DFT results

DFT (r2SCAN) predicts that Y2Rh3Pt [R-3m] has an ε1 at 633 nm of -9.5 and an Im(ε) at 633 nm of 27.